First-principles data

Formula, System, Theory, Remark, Result
amorphous Ta2O5 with 4.7 OH/nm², "reaction O-H* + MoO2Cl2 → O-MoO2Cl* + HCl at a full inhibitor layer of butylphosphonic acid (bound by BuPO3H2 + OH* → PC4H10O3* + H2O; 4.7 per nm²), less one molecule per cell,, 1.27 nm² cell", HSE06-D3(BJ)//r²SCAN+rVV10, not checked against measurements; one patch of a glass that a learned potential made; the reference layer relaxed to a lower form; the slab has a lower form, "apparent barrier (transition state vs. separated reactants) 0.66 eV; activation barrier from the adsorbed state 1.95 eV; change in transition-state energy due to the inhibitor (inhibited − uninhibited, most favorable site on each) 2.03 eV; ΔE, separated reactants → adsorbed products -0.28 eV; ΔE_r for non-interacting reactants going to non-interacting products -0.07 eV"
amorphous hydrogenated carbon (a-C:H) containing 36 at.% hydrogen (C96H54 model), "reaction C=C + HF → C(F)-CH of one molecule with one C=C bond, mean over 3 typical bonds", rev-vdW-DF2 on r²SCAN+rVV10 geometries, "barely checked against measurements; the glass is a bond-switching model; probably about 0.2 eV too low, to judge by coupled cluster on molecules", TS energy (relative to the isolated molecule and bare glass) 1.77 eV; E_act with respect to the molecule's most favorable state next to the bond 1.67 eV
amorphous HfAl2O5, "reaction Al-O + NH3 → Al-NH2 + H-O of one molecule with one Al-O bond, at one 1.82 Å bond picked as typical, with the attacked Al bonded to 5 O, and the leaving O to 3 Al at angles of 98° and 132° to the bond", PBE0-D3(BJ) on r²SCAN+rVV10 geometries, "barely checked against measurements; a learned potential made the glass; other bonds change too; probably about 0.2 eV too low, to judge by coupled cluster on molecules; the search is unsure in glasses with a metal; the attacked bond doesn't fully break", TS energy (relative to the isolated molecule and bare glass) 2.77 eV
amorphous SiO2 with 4.1 OH/nm², "reaction O-[C3H9Si]* + HfCp2Me2 → O-Hf(C5H5)2Me* + [C3H9Si]Me (HfCp2Me2 = bis(cyclopentadienyl)dimethylhafnium) at a full inhibitor layer of (dimethylamino)trimethylsilane (bound by SiMe3(NMe2) + H* → SiC3H9* + C2H7N; 2.8 per nm²), less one molecule per cell,, 1.45 nm² cell", optB88-vdW//r²SCAN+rVV10, not checked against measurements; an unconfirmed saddle; one patch of a glass that a learned potential made; the slab has a lower form, apparent barrier (transition state vs. separated reactants) 1.07 eV; activation barrier from the adsorbed state 2.11 eV
a-Si3N4 surface bearing 4.3 NH2 groups and 4.3 NH groups per nm², "reaction [CH3O3S]* + Ru(EtCp)2 → EtCp* + [CH3O3S]Ru(EtCp) (Ru(EtCp)2 = bis(ethylcyclopentadienyl)ruthenium) at a full inhibitor layer of methanesulfonic acid (bound by MeSO3H + NH2* → CH3SO3* + NH3; 3.4 per nm²), 1.16 nm² cell", optB88-vdW//r²SCAN+rVV10, "not checked against measurements; from a constrained structure, not a true saddle; its edge-sharing tetrahedra may be unusually reactive; one patch of a glass that a learned potential made; the slab has a lower form", apparent barrier (transition state vs. separated reactants) 4.93 eV; activation barrier from the adsorbed state 5.92 eV
bare copper(111), "reaction Hf(NEtMe)4 → C12H31HfN4* + H* (by C-H scission; Hf(NEtMe)4 = tetrakis(ethylmethylamido)hafnium) at a full inhibitor layer of pyridine (bound by pyridine → C5H4N* + ½ H2; 4.7 per nm²), less one molecule per cell,, 1.48 nm² cell", optB88-vdW//r²SCAN+rVV10, not checked against measurements, "apparent barrier (transition state vs. separated reactants) 0.70 eV; activation barrier from the adsorbed state 2.01 eV; change in transition-state energy due to the inhibitor (inhibited − uninhibited, most favorable site on each) 1.63 eV; ΔE, separated reactants → adsorbed products 0.20 eV"
bare tungsten(110), "reaction MoO2Cl2 → MoO2Cl* + Cl* at a full inhibitor layer of butanethiol (bound by BuSH → C4H9* + S* + ½ H2; 2.7 per nm²), 1.48 nm² cell", rev-vdW-DF2//r²SCAN+rVV10, "not checked against measurements; the inhibitors move aside, over an unknown barrier; the top may be a constrained point on the way into the layer", apparent barrier (transition state vs. separated reactants) 0.04 eV
"native oxide of Co metal (wurtzite CoO(0001) model, 5.7 bridging OH groups per nm²)", "reaction MoF6 → MoF5* + F*, 1.40 nm² cell", HSE06-D3(BJ)//r²SCAN+rVV10, r2SCAN+rVV10 missed its lab check on barriers; a higher saddle may lie on the way; a lower path may exist; other bonds change too; the saddle may be that of another motion, apparent barrier (transition state vs. separated reactants) -2.71 eV
bare molybdenum(110), "reaction [C6H5N]H* + GaMe3 → [C6H5N]GaMe2* + CH4 (GaMe3 = trimethylgallium) at a full inhibitor layer of aniline (bound by aniline → C6H6N* + ½ H2; 2.6 per nm²), 1.54 nm² cell", rev-vdW-DF2//r²SCAN+rVV10, not checked against measurements, "apparent barrier (transition state vs. separated reactants) 0.94 eV; activation barrier from the adsorbed state 1.54 eV; ΔE, separated reactants → adsorbed products -0.71 eV; ΔE_r for non-interacting reactants going to non-interacting products -0.56 eV"
amorphous phase of Hf2Si2O5N2, "reaction Hf-O + H2O → Hf-OH + H-O of one molecule with one Hf-O bond, at one 1.89 Å bond picked as typical, with the attacked Hf bonded to 3 O and 2 N, and the leaving O to 1 Si and 1 Hf at an angle of 157° to the bond", r²SCAN+rVV10, "barely checked against measurements; a learned potential made the glass; probably about 0.2 eV too low, to judge by coupled cluster on molecules; the search is unsure in glasses with a metal; the attacked bond doesn't fully break", TS energy (relative to the isolated molecule and bare glass) 0.96 eV; E_act with respect to the molecule's most favorable state next to the bond 1.50 eV
bare platinum(111), "reaction Ru(dmbd)(CO)3 → C9H9O3Ru* + H* (by C-H scission; Ru(dmbd)(CO)3 = tricarbonyl(2,3-dimethylbutadiene)ruthenium), 1.07 nm² cell", rev-vdW-DF2//r²SCAN+rVV10, r2SCAN+rVV10 missed its lab check on barriers; its electronic state is in doubt, apparent barrier (transition state vs. separated reactants) -1.88 eV
amorphous WO3 with 4.1 OH per nm² (a model of tungsten's native oxide), "reaction O-[C3H9Si]* + MoO2Cl2 → O-MoOCl2(O[C3H9Si])* at a full inhibitor layer of (dimethylamino)trimethylsilane (bound by SiMe3(NMe2) + H* → SiC3H9* + C2H7N; 2.7 per nm²), 1.46 nm² cell", HSE06-D3(BJ)//r²SCAN+rVV10, not checked against measurements; one patch of a glass that a learned potential made, "apparent barrier (transition state vs. separated reactants) 1.47 eV; activation barrier from the adsorbed state 2.02 eV; ΔE, separated reactants → adsorbed products -0.17 eV"